Crystal & Symmetry & Functional & Result \\
\hline
Cu$_6$TaW & P-6m2 & DFT-PBEsol & a-axis length 5.347 Å; lattice constant c 4.140 Å; density 12.09 g/cm^3; mean nearest-neighbour distance 2.571 Å \\
LaNaO$_6$Zr$_2$ & Cm & HSE06@PBE & calculated bandgap energy 5.41 eV \\